DFT results

Calculations on amorphous Fe57B21W14Al8 with r²SCAN (remark: a learned potential made the glass) yield a material density of 9.145 g/cm^3, a ⟨CN⟩ of 12.053, an average bond distance of 2.515 angstrom and an energy of formation of 0.057 eV per atom.